First-principles data

Q: What does r2SCAN+rVV10 give for GeK2S5Ti (No. 36)?
A: The hole mass along the a-axis is 0.41 m0 and the c-axis hole mass mh,c is 8.5 m0.

Task: estimate the r²SCAN result for tantalum tungsten oxide (Ta2W2O11) (No. 5).
Answer: hole mass along the a-axis 1.5 m0 and hole effective mass along b 5.5 m0

Task: estimate the r2SCAN+rVV10 result for C6H4CdN4S2 (No. 11).
Answer: effective mass of holes at 10° to the bc-plane normal 1.2 m0, hole effective mass along b 2.7 m0 and m* of holes at 10° from the c-axis 9.8 m0

Task: estimate the r²SCAN result for CaGaSbO5 (C2/c).
Answer: hole effective mass at 11° from the normal to the ab plane 1.6 m0, hole effective mass along b 4.1 m0 and valence-band hole effective mass at an angle of 11° to a 6.4 m0